compound; space group; method; result
ScRhCu4; F-43m, no. 216; r²SCAN; V/N 13.2 Å^3/atom
ordered ScRhGa1.5Al0.5; Cm, no. 8; r²SCAN; "average Bader charge of Sc 1.60 e; average Bader charge of Rh -1.91 e; average Bader charge of Ga -0.24 e; average Bader charge of Al 1.34 e"
Na2LiInF6; P2_1/c, no. 14; r2SCAN shifted to the HSE06 gap; "direct absorption onset at α = 1 μm⁻¹ 7.84 eV; theoretical blueshift of the absorption onset from the bandgap 0.16 eV; direct absorption onset at α = 10 μm⁻¹ 8.12 eV; 589 nm absorption coefficient due to k-conserving transitions 0.00 per μm; η_max of an ideal 0.5 μm thick solar cell (direct transitions only) 0.0 %"
TmAuSn; F-43m, no. 216; r²SCAN; electron effective mass m* 0.38 m_0
CsIn2NpCl6; R3; r2SCAN+rVV10; spontaneous magnetization 0.14 T
Heusler Co2TiSn; Fm-3m; r²SCAN; "d ln M/d ln V 1.62; bulk modulus −V(∂P/∂V) 171 GPa"
NdMn4Al8; I4/mmm, no. 139; r²SCAN; g(EF) 0.32 per eV per atom
AgAlGeS4; I-4, no. 82; r2SCAN shifted to the HSE06 gap; "n(E ⊥ c) at 589 nm 2.40; c-axis refractive index at 589 nm 2.34"
BaAgGa2Al; I-4m2, no. 119; r²SCAN; "gallium electric field gradient (Vzz) -2.73 ×10²¹ V/m²; (Vxx − Vyy)/Vzz at the Ga site 0.25; Ga quadrupolar coupling constant CQ (absolute value) 11.3 MHz; highest zero-field quadrupole resonance frequency of the Ga nuclei 5.69 MHz; aluminum electric field gradient (Vzz) -1.16 ×10²¹ V/m²; (Vxx − Vyy)/Vzz at the Al site 0.00"
Sr2Re6S11; R-3c, no. 167; r²SCAN; "electron effective mass in the ab plane 5.3 m_0; electron effective mass along [001] 4.1 m_0"
ordered Au2Ga0.5Al0.5; P2_1/c, no. 14; r²SCAN; "ε1 at 633 nm -12; imaginary part of the relative permittivity at 633 nm 20"
Pd5InSn; P4/mmm, no. 123; r²SCAN; "imaginary part of the interband dielectric function at 0.5 eV 17; imaginary part of the interband dielectric function at 0.75 eV 19; imaginary part of the interband dielectric function at 1 eV 42; imaginary part of the interband dielectric function at 1.25 eV 35; imaginary part of the interband dielectric function at 1.5 eV 35; imaginary part of the interband dielectric function at 2 eV 20"
Au4InSnSb2; I4/mmm, no. 139; r²SCAN; "ε1 at 633 nm -26; imaginary part of the relative permittivity at 633 nm 28"
Rb2SeO3; P321; r2SCAN with spin–orbit coupling; "spin splitting of the valence band 0.00 meV; conduction-band spin splitting 0.00 meV"
Ba2CoTaO6; Immm, no. 71; r2SCAN+U shifted to the HSE06 gap; "refractive index at 589 nm for light polarized along a 2.52; index of refraction along b at a wavelength of 589 nm 2.47; c-axis refractive index at 589 nm 2.46"
LaAu2GaAl; I-4m2, no. 119; r²SCAN; "spectral reflectance R(λ) at 450 nm 49 %; spectral reflectance R(λ) at 550 nm 56 %; spectral reflectance R(λ) at 633 nm 60 %; spectral reflectance R(λ) at 650 nm 59 %"
potassium dibromotetranitroplatinate(IV) (K2Pt(NO2)4Br2); P2_1/c, no. 14; r²SCAN; "me* (DOS) 4.1 m_0; effective density of states in the conduction band at 300 K 2.1e+20 per cm³; ΔE to next CB 0.00 eV; hole effective mass 3.1 m_0; DOS effective mass m*_DOS (holes) 6.1 m_0; NV (300 K) 3.8e+20 per cm³"
Mn2Rh; Pnma, no. 62; r²SCAN; V/N 14.0 Å^3/atom
Sc3Co2In; P4/mmm, no. 123; r²SCAN; "d ln M/d ln V 1.16; bulk modulus −V(∂P/∂V) 89.1 GPa"
ordered Cs0.5Rb0.5ReO4; R-3m, no. 166; r²SCAN; splitting of the top two valence bands 0.00 eV
Mn5Fe2; C2/c, no. 15; r²SCAN; V/N 13.3 Å^3/atom
ordered Sr0.5Ca0.5AuGe; P-3m1, no. 164; r²SCAN; "local magnetic moment on Sr 0.05 Bohr magnetons; local magnetic moment on Ca 0.04 Bohr magnetons; local magnetic moment on Au 0.06 Bohr magnetons; local magnetic moment on Ge 0.14 Bohr magnetons"
Cs3Re3S4I4; Fm-3m; r2SCAN+rVV10; electron effective mass m* 2.50 m_0
alpha-Ce(SO4)2·4H2O; -; r2SCAN+rVV10; "average Bader charge of Ce 2.62 e; average Bader charge of H 0.66 e; average Bader charge of S 4.10 e; average Bader charge of O -1.34 e"